When the ligand transfer F* + GaCl3 → Cl* + GaFCl2, which hands Cl to a top Zn atom (originally bonded to 4 F and 1 O) on fluorinated wurtzite ZnO(10-10), with 11.9 F per nm² (1.34 nm² cell) is calculated with r2SCAN+rVV10 (remark: the surface is metastable, as it has a lower form), the Cl-Zn separation at the saddle point (bond formed in the reaction) is 2.13 Å, the Ga-F separation at the saddle point (bond formed in the reaction) is 2.01 Å, the gallium-chlorine distance in the transition-state geometry, for the bond that breaks is 3.03 Å, the F-Zn distance at the transition state, a bond that the reaction breaks, shorter of two is 1.99 Å, the F-Zn distance at the transition state, a bond that the reaction breaks, longer of two is 2.23 Å and the lower bound on the imaginary-mode wavenumber of the transition state is 43 cm^-1.